First-principles data

Q: What does GGA-PBEsol give for Zr2Re2STe7 in #156?
A: The N(E) within ~0.4 eV of EF is 0.618 states/eV per atom.

Q: What does rev-vdW-DF2 give for Si6C5Sn in #156 (under 0.5 GPa)?
A: The N(E) within ~0.4 eV of EF is 0.253 states/eV per atom.

Task: estimate the r2SCAN meta-GGA result for TaNb3As4Se4 in #5.
Answer: N(E) within ~0.4 eV of EF 0.539 states/eV per atom

Task: estimate the DFT-LDA result for TaW3S8 in #187 (constrained to the TaW3Se8 lattice) (remark: doubtful).
Answer: N(E) within ~0.4 eV of EF 0.195 states/eV per atom

Q: What does HSE06 hybrid DFT give for Zr3Bi2Sb in Cmcm?
A: The N(E) within ~0.4 eV of EF is 0.449 states/eV per atom.

Task: estimate the r2SCAN meta-GGA result for UPdSb2 in #129 (+3% (001) biaxial strain).
Answer: N(E) within ~0.4 eV of EF 0.664 states/eV per atom and largest atomic spin magnetic moment 2.349 Bohr magnetons

Q: What does r2SCAN meta-GGA give for Pt5Ni7 in #8?
A: The N(E) within ~0.4 eV of EF is 1.118 states/eV per atom, the spin polarisation near the Fermi level is -59.59 % and the largest atomic spin magnetic moment is 0.913 Bohr magnetons.

Task: estimate the r2SCAN meta-GGA result for Fe7Pd9 in #139 (remark: not the ground state).
Answer: N(E) within ~0.4 eV of EF 0.944 states/eV per atom, spin polarisation near the Fermi level -17.72 % and largest atomic spin magnetic moment 3.428 Bohr magnetons

Task: estimate the r2SCAN meta-GGA result for SrNi3O4 in #223.
Answer: N(E) within ~0.4 eV of EF 0.353 states/eV per atom

Task: estimate the rMS-RPBEl result for Ga4B2P5Sb in #156.
Answer: N(E) within ~0.4 eV of EF 0.117 states/eV per atom

Task: estimate the N12 result for Ta5Ga6 in #65 (under 20 GPa).
Answer: N(E) within ~0.4 eV of EF 0.409 states/eV per atom

Task: estimate the r²SCAN+rVV10 result for CrSb2 in #34 (uniaxial strain ε = +2% along [100]).
Answer: N(E) within ~0.4 eV of EF 0.289 states/eV per atom and largest atomic spin magnetic moment 3.010 Bohr magnetons
As measured, unstrained CrSb2 (marcasite/loellingite type, Pnnm) has an ordered moment of 1.94 μB (for Cr, 4 K, neutron diffraction).

Task: estimate the HISS result for Zr2OsCo in #166 (+3% biaxial strain parallel to (110), zero out-of-plane strain) (remark: not the ground state).
Answer: N(E) within ~0.4 eV of EF 0.389 states/eV per atom and largest atomic spin magnetic moment 1.900 Bohr magnetons

Task: estimate the TASK result for MgLaZn2In in #5.
Answer: N(E) within ~0.4 eV of EF 0.424 states/eV per atom

Task: estimate the mBEEF result for VCrP in #162.
Answer: N(E) within ~0.4 eV of EF 0.549 states/eV per atom

Q: What does DFT-LDA give for PtCo2Ni2Si10 in #160?
A: The N(E) within ~0.4 eV of EF is 0.192 states/eV per atom.